DFT results

Within PBEsol, Cl diffusion along the Σ5 twist grain boundary on the (001) plane of fcc Cu (remark: the same calculation in r2SCAN missed its lab check) is found to have an E_m of the Cl–vacancy complex on Cu sites, ∥ [310] of 0.87 eV and an E_m of the Cl–vacancy complex on Cu sites, ∥ [-130] of 0.87 eV.